Simulation summary

Bi6MoO12 (R-3), chlorine interstitial defect
functional: the study of a defect (r²SCAN, against HSE06's band edges)
ΔEf of the defect at midgap under optimal growth conditions for its formation: 2.81 eV
chlorine interstitial defect formation energy relative to the pure element, with the Fermi level at midgap: 1.07 eV

CuBe2GaS4 (I-42m), Sn on Ga's site
functional: the study of a defect (r²SCAN, against HSE06's band edges)
ΔEf of the defect at midgap under optimal growth conditions for its formation: 1.35 eV

Ca3GaAs3 (Pnma), hydrogen interstitial defect
functional: the study of a defect (r²SCAN+rVV10, against HSE06's band edges)
ΔEf of the defect at midgap under optimal growth conditions for its formation: 1.32 eV

monoclinic ZrO2 (P21/c), Sb on Zr's site
functional: the study of a defect (r²SCAN, against HSE06's band edges)
ΔEf of the defect at midgap under optimal growth conditions for its formation: 0.45 eV

Mg3Se2S (Cc), palladium substitutional on magnesium
functional: the study of a defect (r²SCAN+rVV10, against HSE06's band edges)
ΔEf of the defect at midgap under optimal growth conditions for its formation: 1.89 eV

2H-SiC (P63mc), Mn on Si's site
functional: the study of a defect (r²SCAN, against HSE06's band edges)
ΔEf of the defect at midgap under optimal growth conditions for its formation: 2.44 eV

hexagonal cadmium telluride (P63mc), fluorine interstitial defect
functional: the study of a defect (r²SCAN, against HSE06's band edges)
ΔEf of the defect at midgap under optimal growth conditions for its formation: 0.75 eV
formation energy of the interstitial with the Fermi level at midgap, referenced to the pure element: -2.43 eV

rock-salt magnesium sulfide, silver substitutional on magnesium
functional: the study of a defect (r²SCAN, against HSE06's band edges, with one trapped carrier's self-interaction removed)
ΔEf of the defect at midgap under optimal growth conditions for its formation: 0.16 eV